Simulation summary

- h-BN in P63/mmc, C on N's site next to interstitial H: DFT-HSE06 E_bind (positive = bound) for C_N⁻ + Hᵢ⁺ ⇌ (C_N–Hᵢ)⁰ 3.00 eV
- (001)-oriented Ga₄GeSb₂Te surface in I4̄2m, a half layer of Sb termination above 2 Ga: r2SCAN+rVV10 γ_surf 0.86 J/m^2
- (011)-oriented ZrMnIr surface in Imma, 0.75 Zr (out of Zr) termination above Ir: DFT-r2SCAN work function φ 4.06 eV
- C, Pt migration by the interstitial mechanism, diamond-cubic, charge 0: CCSD(T) embedded in RPA+ (remark: HSE06's own value at that k-point differs by 0.41 eV from that with the cell's usual sampling, so the defect's levels disperse or its state differs) ΔE_m for three-dimensional migration 4.70 eV